Calculations on Fe7Ti5O18 (iron titanium oxide) [P1] with r2SCAN+U+rVV10 yield a bulk modulus of 195 GPa.

Calculations on Gd2 O5 Te2 Ti2 [I4/mmm] with r2SCAN yield a bulk modulus of 42 GPa.

With r2SCAN+rVV10, we obtain for SrGa2As2 (strontium gallium arsenide) [P2/m] a bulk modulus of 59 GPa.

Calculations on MoGe2 [Pnma] with r2SCAN yield a bulk modulus of 172 GPa.